First-principles data

PbZr5C3Ge3 (P3m1) | DFT-PBEsol | heat of formation: -0.05 eV/atom
Pb2BiNbO6 (C2/m) | DFT-r2SCAN (remark: doubtful: it includes the strain energy of another functional's geometry) | heat of formation: -1.86 eV/atom
AgAsSe (P21/m) | DFT-HSE06 (remark: doubtful: it includes the strain energy of another functional's geometry) | heat of formation: -0.09 eV/atom
In2AsSb (Ima2) | MS1 (remark: doubtful: it includes the strain energy of another functional's geometry) | heat of formation: -0.17 eV/atom
Sc5As4Se (#71) | DFT-r2SCAN | heat of formation: -1.70 eV/atom
CoPS (#14) | DFT-PBEsol | heat of formation: -0.71 eV/atom
PtCoCd2N (#123) | DFT-PBEsol | heat of formation: 0.17 eV/atom
SrRuFeO6 (P-31m) | DFT-HSE06 (remark: not the ground state; doubtful: it includes the strain energy of another functional's geometry) | heat of formation: -1.34 eV/atom